DFT results

formula & method & smallest bond length between C of the adsorbate and Co of the surface [angstrom] & smallest bond length between N of the adsorbate and Co of the surface [angstrom] & largest C-C bond length inside the adsorbate [angstrom] & length of the C–N bond in the adsorbed state [angstrom] \\
\hline
CH$_{3}$C(C)(CH$_{3}$)NH$_{2}$ adsorbate on Co(0001) & rev-vdW-DF2 & 1.83 & 2.09 & 1.53 & 1.51 \\